First-principles data

compound  space group  case  functional  remark  result  experiment
LaPtZnAl2  I4mm  -  HSEsol+SOC  -  volume per atom 19.5 Å3/atom  -
Cu2MoBr6  R-3  -  r2SCAN+D3(BJ)  -  volume per atom 25.6 Å3/atom  -
Zr2Ti4CuAgN2  I4/mmm  -  hybrid DFT (HSE06)  -  B0 175 GPa  -
Ba2Sb2O2Te3  C2/m  -  DFT-LDA  doubtful: it includes the strain energy of another functional's geometry  E_f -1.50 eV/atom  -
ZrSn2S2Se4  P3m1  -2.4% uniaxial strain along [0001]  HSE06+D3(BJ)  -  calculated Eg^dir 1.541 eV; strain-induced change in total energy 1.943 meV atom⁻¹; axial stress under uniaxial loading (tensile positive) -1.136 GPa  -
ZrHfIr6  P4/mmm  -  DFT (PBEsol)  -  volume per atom 15.2 Å3/atom  -
Ag2HgGeS3Te  Cm  -1.5% biaxial strain in the (001) plane  DFT (r2SCAN)  -  a-axis lattice constant 8.217 angstrom; lattice constant b 7.922 angstrom; lattice constant c 7.254 angstrom; ρ 5.989 g/cc; mean NN distance 2.400 angstrom; shortest Hg–neighbor distance in the first coordination shell 2.607 angstrom  -
CuInSO  C2/m  -  TM  -  E_f -0.74 eV/atom  -
Ga2TeS  P-3m1  +4.5% shear strain between [1-100] and [0001]  PET-OMat-S+D3(BJ) (machine-learned potential)  -  strain-induced change in total energy 1.046 meV atom⁻¹; shear stress 0.219 GPa  -
CsZnSbBr5Cl  P1  -  hybrid DFT (HSE06)  -  calculated electronic band gap 3.77 eV  -
Lu2ZrN3  P-3m1  -  hybrid DFT (HSE06)  without LO-TO splitting  maximum zone-center phonon frequency (no LO-TO splitting) 553 cm⁻¹  -
CuC2N3  Cmcm  -  DFT-LDA  doubtful: it relaxed to a cell whose proportions differ from the given one's by over 8%  volume per atom 12.0 Å3/atom  -
ScAu3Al2  P4/mmm  -  DFT-LDA  -  density of electronic states g(E) within roughly 0.2 eV on either side of the Fermi level 0.427 states/eV per atom  -
AgCu2  P6_3/mmc  -  DFT (PBEsol)  -  ρ 9.774 g/cc; mean NN distance 2.555 angstrom; a-axis lattice constant 2.678 angstrom; lattice constant c 12.85 angstrom; mean Cu-site bond distance (CN = 12) 2.642 angstrom  -
Li3Ag2AuF6  C2/m  -  DFT (PBEsol)  -  Debye temperature ΘD from the average sound velocity 266.8 K  -
BaV2O6  Pbam  on the lattice of BaNb2O6  hybrid DFT (HSE06)  without LO-TO splitting  maximum zone-center phonon frequency (no LO-TO splitting) 975 cm⁻¹  -
Sn3Ge7  R3m  -  hybrid DFT (HSE06)  -  calculated electronic band gap 0.00 eV  -
Bi2VSbO8  I-4  -  CHGNet 0.3.0 (machine-learned potential)  -  volume per atom 13.6 Å3/atom  -
MgLi4P2  P4_2/mnm  -  DFT (PBEsol)  -  E_f -0.63 eV/atom  -
Ba2Zn2PSbF2  P4mm  -  PET-MAD-S 1.6 (machine-learned potential)  -  E_f -2.07 eV/atom  -
Si3C  P-4m2  +1.6% biaxial strain in the (001) plane  hybrid DFT (HSE06)  -  calculated electronic band gap 0.00 eV  -
ScTi3  Cmcm  -  PET-OMat-S (machine-learned potential)  without LO-TO splitting  maximum zone-center phonon frequency (no LO-TO splitting) 257 cm⁻¹  -
AlGaS2  Cm  -  DD-PBE0  -  calculated Eg^dir 2.999 eV  -
MgTiO3  C2/m  -  GW (G0W0@r2SCAN)  -  calculated electronic band gap 6.17 eV  MgTiO3 (R-3): band gap = 3.7 eV (298 K)
GeSn4C  Cm  -  DFT (r2SCAN)  -  volume per atom 25.7 Å3/atom  -
SiGe  R-3m  -  DFT (PBEsol)  -  calculated Eg^dir 0.452 eV  -
Ca2Pd4SiGeSb2  Amm2  -  BEEF-vdW  -  volume per atom 21.3 Å3/atom  -
PbCdSnS3  P3m1  -  DFT (r2SCAN)  -  conduction-band effective mass 0.27 m_e  -
MnSbO2I  P2_1/m  -  hybrid DFT (HSE06)  not the ground state; without LO-TO splitting  maximum zone-center phonon frequency (no LO-TO splitting) 589 cm⁻¹  -
Ga2PSb  R3m  +2.4% biaxial strain in the (0001) plane  optB88-vdW  -  volume per atom 26.1 Å3/atom  -
Ru3Cu2Ag  P3m1  -  PBEsol+DMFT  -  long-time d-shell moment in the paramagnet (maximum over sites) 0.388 μB; largest instantaneous d-electron local moment 1.603 μB; quasi-particle mass in units of the bare band mass 1.293  -
Ga5PAs3Sb  Imm2  -  PET-OMAD-S (machine-learned potential)  -  Hill-averaged shear modulus GH 35.92 GPa; E_VRH 90.57 GPa; νH 0.261; empirical-model Hv 5.424 GPa; longitudinal wave velocity of the polycrystalline aggregate 4.623 km s⁻¹; polycrystalline shear wave velocity 2.630 km s⁻¹  -